formula, space group, system, theory, result, expt.
NaCu5S3, "P6_322, #182", -, DFT-r2SCAN, formation energy -0.46 eV per atom, -
CoSnIrTe2S, "P2_1, #4", -, r2SCAN+rVV10, net magnetic moment 0.00 μB per atom, -
L12 MgPt3, -, compare: mixture, LDA against the same mixture, energy in LDA above the mixture of its competing phases -46 meV per atom, -
MgC7, "Cmmm, #65", -, DFT-r2SCAN, volume 8.9 Å³ per atom, -
GdW3(N3)24, "P3, #143", -, r2SCAN+rVV10, shear modulus 5 GPa; Young's modulus 13 GPa, -
Ba4Bi2O, "I4mm, #107", -, r2SCAN+rVV10, density 6.28 g/cm³; energy above competing phases -60 meV/atom; cohesive energy 4.12 eV/atom, -
Ba2RhH6, "I4/mmm, #139", -, DFT-r2SCAN, formation energy -0.55 eV per atom, -
YZnGaGe, P-3m1, (0001) surface, DFT-r2SCAN, surface energy 0.73 J/m², -
LiCu5Pt6O12, "P2/m, #10", -, DFT-r2SCAN, net magnetic moment 0.03 μB per atom, -
WNiPt, "Ama2, #40", -, DFT-r2SCAN, formation energy -0.20 eV per atom, -
BaMn2Bi2, "P-3m1, #164", -, r2SCAN+rVV10, density 6.99 g/cm³; energy above competing phases 62 meV/atom; cohesive energy 3.33 eV/atom, -
Rb2MgAu9, Pmm2, -, DFT-r2SCAN, formation energy -0.26 eV per atom, -
Pb2InTe2Br, "P2_1/m, #11", -, DFT-HSE06, theoretical band gap 1.11 eV, -
Y2Ir3Al9, "Cmcm, #63", -, DFT-r2SCAN, density 7.14 g/cm³; energy above competing phases -140 meV/atom; cohesive energy 5.37 eV/atom; states at Fermi level 0.31 per eV per atom, -
Cd3TeSe2, Fdd2, -, DFT-HSE06, theoretical band gap 1.44 eV, -
KZr2Se4, Cmcm, -, "r2SCAN+rVV10, harmonic", "lowest optical phonon at Γ (negative if imaginary) by r2SCAN 37 cm⁻¹; highest phonon at Γ without the LO shift by r2SCAN 244 cm⁻¹; lowest phonon among the waves that double the cell (negative if imaginary) by r2SCAN 25 cm⁻¹; most imaginary phonon (negative, or 0 if there is none) by r2SCAN 0 cm⁻¹; top of the phonon spectrum by r2SCAN 244 cm⁻¹; mean phonon frequency by r2SCAN 140 cm⁻¹", -
Sc8Ag4Ga3Sn(1 0 1) surface, "P4/mmm, #123", -, DFT-r2SCAN, surface energy 1.20 J/m², -
Zr2AgH3(0001) surface, "P-3m1, #164", -, DFT-r2SCAN, work function 3.63 eV, -
LiTa3Os4, I41/amd, (112) surface, DFT-r2SCAN, surface energy 3.32 J/m², -
TaSiP, P4/nmm, -, DFT-r2SCAN, density 8.81 g/cm³; energy above competing phases 28 meV/atom; cohesive energy 5.99 eV/atom; states at Fermi level 0.23 per eV per atom, -
PbS, "P2_1/c, #14", -, r2SCAN+rVV10, theoretical band gap 1.34 eV, PbS (Fm-3m): band gap 0.4 eV (298 K)
W5Mo7, "P2/m, #10", -, DFT-r2SCAN, density 13.98 g/cm³; energy above competing phases 6 meV/atom; cohesive energy 6.60 eV/atom; states at Fermi level 0.50 per eV per atom, -
Mg29Hf6BiN4, "P3m1, #156", -, DFT-r2SCAN, net magnetic moment 0.00 μB per atom, -
Zr2NiP2, "P6_3/mmc, #194", -, DFT-r2SCAN, volume 16.1 Å³ per atom, -